Computed values

(10-10) Co2 Cu1 surface (space group P-3m1), 10.7 Å thick layer by PBEsol => density of states N(E) averaged over approximately E<sub>F</sub> ± 0.2 eV 0.892 states/eV per atom, spin polarisation of the electronic states near the Fermi level -62.45 %, max. atomic spin moment m<sub>s</sub> 1.799 Bohr magnetons
AlB2-type MgB2 (space group P6/mmm), (11-20) surface, 4.6 Å film by r2SCAN => density of states N(E) averaged over approximately E<sub>F</sub> ± 0.2 eV 0.458 states/eV per atom
Co1 Fe1, (110)-oriented film, thickness of about 12 Å, with substitution of the outermost Fe by Ti by LDA => density of states N(E) averaged over approximately E<sub>F</sub> ± 0.2 eV 1.063 states/eV per atom, spin polarisation of the electronic states near the Fermi level -33.64 %, max. atomic spin moment m<sub>s</sub> 2.531 Bohr magnetons
(110) In1 Lu1 Ni1 Zn1 surface (space group F-43m), 9.1 Å thick layer by PBEsol (remark: doubtful) => density of states N(E) averaged over approximately E<sub>F</sub> ± 0.2 eV 0.647 states/eV per atom
CuSnO2 (space group P4mm) by rev-vdW-DF2 (remark: doubtful) => density of states N(E) averaged over approximately E<sub>F</sub> ± 0.2 eV 0.409 states/eV per atom, average electron speed at the Fermi level 3.449 10⁵ m/s
BaTl2 (space group P63/mmc), (10-10) surface, 18.2 Å film by LDA => density of states N(E) averaged over approximately E<sub>F</sub> ± 0.2 eV 0.673 states/eV per atom
Al1 In1 P1 Sb1 (space group R3m) by rev-vdW-DF2 => density of states N(E) averaged over approximately E<sub>F</sub> ± 0.2 eV 0.074 states/eV per atom
(11-20) WC-type niobium(III) nitride surface, 8.9 Å thick layer by PBEsol => density of states N(E) averaged over approximately E<sub>F</sub> ± 0.2 eV 0.556 states/eV per atom
Hf1 Ta1 Te4 (space group P2/m), 2D sheet, 2L by PBEsol => density of states N(E) averaged over approximately E<sub>F</sub> ± 0.2 eV 0.509 states/eV per atom
TaSi<sub>2</sub> (tantalum disilicide) (space group I4/mmm), (001) slab, 16.3 Å thick layer by PBEsol => density of states N(E) averaged over approximately E<sub>F</sub> ± 0.2 eV 0.300 states/eV per atom
(010) Ni1 Pt1 V1 surface (space group Imm2), 5.5 Å thick layer by PBE => density of states N(E) averaged over approximately E<sub>F</sub> ± 0.2 eV 1.732 states/eV per atom
(11-20) δ1-molybdenum mononitride surface, 8.6 Å thick layer by PBEsol => density of states N(E) averaged over approximately E<sub>F</sub> ± 0.2 eV 0.632 states/eV per atom
SeS (space group P4/mmm), (001) surface, 16.5 Å film by vdW-DF2 => density of states N(E) averaged over approximately E<sub>F</sub> ± 0.2 eV 0.454 states/eV per atom
AuGa (space group Pnma) by PBEsol => density of states N(E) averaged over approximately E<sub>F</sub> ± 0.2 eV 0.268 states/eV per atom
(100) Nb1 Si4 W1 surface (space group Cmmm), 9.1 Å thick layer by vdW-DF-cx => density of states N(E) averaged over approximately E<sub>F</sub> ± 0.2 eV 0.552 states/eV per atom
(010) Si4 Ta1 Ti1 surface (space group Amm2), 3.5 Å thick layer by PBEsol => density of states N(E) averaged over approximately E<sub>F</sub> ± 0.2 eV 0.974 states/eV per atom
(100) Ag2 Cu1 Sn1 surface (space group Pmmn), 9.4 Å thick layer by PBEsol => density of states N(E) averaged over approximately E<sub>F</sub> ± 0.2 eV 0.299 states/eV per atom
(111) L12 Fe<sub>3</sub>Pt surface, 4.2 Å thick layer by PW91 => density of states N(E) averaged over approximately E<sub>F</sub> ± 0.2 eV 1.088 states/eV per atom, spin polarisation of the electronic states near the Fermi level -68.64 %, max. atomic spin moment m<sub>s</sub> 2.885 Bohr magnetons
Pt<sub>2</sub>Si (diplatinum silicide) (space group I4/mmm) by WC => density of states N(E) averaged over approximately E<sub>F</sub> ± 0.2 eV 0.253 states/eV per atom, average electron speed at the Fermi level 10.54 10⁵ m/s
MnFeTe2 (space group P-3m1) by PBE (remark: doubtful) => density of states N(E) averaged over approximately E<sub>F</sub> ± 0.2 eV 0.494 states/eV per atom, spin polarisation of the electronic states near the Fermi level 31.49 %
(001) Hf1 N3 Zr2 surface (space group I4/mmm), 20.6 Å thick layer by PBE => density of states N(E) averaged over approximately E<sub>F</sub> ± 0.2 eV 0.346 states/eV per atom
WMo2Si6 (space group Immm), (010) surface, 7.8 Å film by RPBE => density of states N(E) averaged over approximately E<sub>F</sub> ± 0.2 eV 0.510 states/eV per atom
(100) As1 Mo2 P1 surface (space group Pmn2<sub>1</sub>), 4.9 Å thick layer by r2SCAN => density of states N(E) averaged over approximately E<sub>F</sub> ± 0.2 eV 0.454 states/eV per atom
LaFeSi (space group P4/nmm), (100) surface, 12.1 Å film by PW91 (remark: doubtful) => density of states N(E) averaged over approximately E<sub>F</sub> ± 0.2 eV 1.169 states/eV per atom